Computed values

Pd9TaSb2 [P4/mmm], neutral Ta_Sb center, 24-atom supercell, elemental reference states | PET-OMAD-S (machine-learned potential) | defect formation enthalpy ΔH_f 0.07 eV
RuTaBa2O6 [P4/mmm], neutral H_i center, 30-atom supercell, elemental reference states | r2SCAN | defect formation enthalpy ΔH_f 0.72 eV
Hf4SiC2 [P21/m], neutral V_Hf center (3-fold site), 28-atom supercell, elemental reference states | r2SCAN | defect formation enthalpy ΔH_f 4.85 eV
Pb2In2KCs [P4mm], neutral Cs_K center, 24-atom supercell, elemental reference states | r²SCAN+rVV10 | defect formation enthalpy ΔH_f -0.14 eV